DFT results

- 14H-SiC [P3m1]: PBE formation energy per atom -0.24 eV/atom [measured: SiC (β, cubic, F-43m): formation enthalpy -65.3 kJ/mol (298 K)]
- Ge1 Mg1 N2 [P3m1]: LDA formation energy per atom -0.64 eV/atom
- Pt3Se2Te4 [Cm]: r2SCAN+D3(BJ) formation energy per atom -0.42 eV/atom
- PbSi9 [I-4m2]: PW91 formation energy per atom 0.14 eV/atom
- ordered AlSe<sub>0.5</sub>S<sub>0.5</sub>, 2D sheet: PBE formation energy per atom -0.79 eV/atom
- O6 Pb2 Pd1 Zn1 [R3]: PW91 (remark: doubtful: it includes the strain energy of another functional's geometry) formation energy per atom -0.85 eV/atom
- Au3 Ga2 Zn3 [Amm2]: PBEsol formation energy per atom -0.13 eV/atom
- Mg1 O6 Sn1 Zn3 [R3m]: PBE formation energy per atom -1.62 eV/atom